Simulation summary

LDA run on Co2ZrSi2 (I4/mmm, #139) finished: electronic density of states near the Fermi level (within about 0.4 eV) = 0.599 states/eV per atom
OFR2 run on Y8Si5As (I-4, #82), neutral Si-site vacancy (site 1 of 2), 28-atom host supercell, chemical potentials taken from the elemental phases (remark: doubtful: it includes the strain energy of another functional's geometry) finished: E_form = 2.8 eV
r²SCAN run on Cs4AgI3 (Cmmm), Zn substituting for Ag, 1 in 4 finished: net spin magnetization integrated over the cell = 1 μB
LDA run on Ga2Al3As3Sb2(100) (I-4m2, #119), film 8.3 angstroms in thickness finished: calculated energy gap = 0.7 eV
HSE06 run on Sr4Zn (I4/mmm, #139) finished: elastic tensor component C33 = 25.35 GPa, elastic tensor component C44 = 9.54 GPa, ν (Hill average) = 0.244, longitudinal wave speed cL in a polycrystal = 2.985 km/s, transverse sound velocity vt of the polycrystalline aggregate = 1.736 km/s, Debye characteristic temperature from elastic data = 160.3 K
vdW-DF3-opt2 run on Ca2Rh3Zn (R-3m, #166), Li replacing Zn, 1 in every 4 substituted finished: electronic density of states near the Fermi level (within about 0.4 eV) = 0.907 states/eV per atom
PET-MAD-S 1.6 (machine-learned potential) run on WTa6 (C2/m, #12) finished: formation energy per atom = 0.0 eV/atom
GGA-PBEsol run on Pt2Si (I4/mmm), Re substituting for Si, 1 in 8 finished: substitution energy = 4.8 eV
CAM-B3LYP run on Al5PSb4 (I-4, #82), neutral Sb-on-P antisite defect, 40-atom simulation cell finished: calculated largest energy gap near the Fermi level = 4.391 eV, calculated highest occupied to lowest unoccupied eigenvalue gap = 4.391 eV
GGA-PBEsol run on ZrSi2 (C2/c, #15), Pb replacing Si (next to 4 Si and 4 Zr), 1 in every 20 substituted finished: electronic density of states near the Fermi level (within about 0.4 eV) = 0.282 states/eV per atom
r²SCAN run on Nb2PdSi2(100) (P4/mbm, #127), film 15.9 angstroms in thickness finished: electronic density of states near the Fermi level (within about 0.2 eV) = 0.690 states/eV per atom
r²SCAN run on B3N2P(100) (I-4m2, #119), film 8.3 angstroms in thickness finished: valence band maximum below the vacuum level = 4.7 eV
HISS run on Pb5HgTe6(010) (C2/m, #12), film 20.3 angstroms in thickness finished: calculated smallest direct gap = 0.870 eV
mBEEF run on BaYNO(100) (Pca2_1, #29), film 10.7 angstroms in thickness finished: valence band maximum below the vacuum level = 2.9 eV
HSE06 run on ZrCr6Ge6 (P6/mmm, #191) (remark: doubtful: it includes the strain energy of another functional's geometry) finished: formation energy per atom = 0.2 eV/atom
r²SCAN run on Mg2Zn3SSe4 (Imm2, #44), Cu replacing Mg (next to 4 Se), 1 in every 10 substituted finished: net spin magnetization integrated over the cell = 1 μB, highest spin moment of any atom = 0.378 μB
r²SCAN run on Mg3In2Ga (Cmmm, #65) finished: formation energy per atom = -0.1 eV/atom
HSE06 run on YAlO3 perovskite, Pd replacing Al, dopant: Pd, 25% finished: a-axis lattice constant = 5.513 angstrom, b-axis lattice constant = 7.385 angstrom, c-axis length = 5.225 angstrom, mean dopant-site bond length (CN = 6) = 2.067 angstrom, per-atom volume change ΔV/V0 = 4.958 %
GGA-PBEsol run on BaHAt (P4/nmm, #129) finished: lowest zone-center optical phonon frequency (negative if imaginary) = 50.71 cm-1
OFR2 run on Li2CaMgBr6 (R3, #146) finished: mh* (harmonic average over directions) = 1.061 m0
r²SCAN run on Ca2LaYGa4Ge4 (C2/m, #12) finished: average nearest-neighbor distance around Ge (CN = 3) = 2.506 angstrom
r2SCAN+rVV10 run on ZrNi5Al4 (P4/mmm, #123) finished: formation energy per atom = -0.6 eV/atom
MACE-MPA-0+D3(BJ) (machine-learned potential) run on CdZrF6 (Fm-3m, #225) finished: V/N = 20 Å^3/atom
r²SCAN run on Pd2Au3In3 (P31m, #157), neutral Au-on-Pd antisite defect, 24-atom simulation cell finished: average outward movement of the atoms coordinating the defect site = 0.031 angstrom, displacement d_max of the most displaced host atom = 0.106 angstrom
HSE06 run on double perovskite Ca2CoWO6, neutral O-site vacancy (site 1 of 3), 40-atom simulation cell finished: net spin magnetization integrated over the cell = 10 μB, highest spin moment of any atom = 2.663 μB
HSE06 run on CaSb (R3m, #160), Bi replacing Sb (site 2 of 2), 1 in every 16 substituted finished: calculated highest occupied to lowest unoccupied eigenvalue gap = 0.062 eV
MACE-MPA-0 (machine-learned potential) run on CsO4I (I41/amd) finished: elastic tensor component C44 = 6.87 GPa, largest normal-mode wavenumber at the simulation cell's Brillouin-zone center = 817.3 cm-1, ν (Hill average) = 0.344, longitudinal wave speed cL in a polycrystal = 2.288 km/s, transverse sound velocity vt of the polycrystalline aggregate = 1.117 km/s, Debye characteristic temperature from elastic data = 127.4 K
HSE06 run on YInSe3 (P2_1/m, #11) finished: calculated smallest direct gap = 2.278 eV
r2SCAN+D3(BJ) run on Al2BAs3 (Imm2, #44) finished: calculated largest energy gap near the Fermi level = 1.077 eV, calculated highest occupied to lowest unoccupied eigenvalue gap = 1.077 eV
HSE06 run on Ba3Nb2TiO9 (P-3m1, #164), neutral O-site vacancy (next to 2 Nb), 30-atom host supercell, chemical potentials taken from the elemental phases (remark: doubtful: it includes the strain energy of another functional's geometry) finished: E_form = 6.6 eV
r2SCAN+rVV10 run on MoCrC2 (P-3m1, #164), vanadium replacing Cr (site 1 of 2), 1 in every 8 substituted finished: electronic density of states near the Fermi level (within about 0.4 eV) = 0.494 states/eV per atom
GGA-PBEsol run on ScZr3Rh12 (P4/mmm, #123) finished: electronic density of states near the Fermi level (within about 0.4 eV) = 0.917 states/eV per atom